Calculations on V_As near the interface of Al2O3 with cation-terminated In0.5Ga0.5As(001) (interface 1, upper (001) surface of In0.5Ga0.5As, cation-terminated, adjoining Al2O3: site 4.9 Å within In0.5Ga0.5As, bonded to 2 Ga + 2 In) with r²SCAN (remark: one site in one model; one charge is only metastable; includes a wider rearrangement of the stack; not converged with the cell's size; the same calculation in HSE06 missed its lab check) yield an energy of the +3/+1 transition level relative to the valence-band edge of In0.5Ga0.5As of -0.48 eV, an energy of the +2/+1 transition level relative to the valence-band edge of In0.5Ga0.5As of -0.72 eV, an energy of the +1/0 transition level relative to the valence-band edge of In0.5Ga0.5As of 0.55 eV and an energy of the 0/-1 transition level relative to the valence-band edge of In0.5Ga0.5As of 0.46 eV.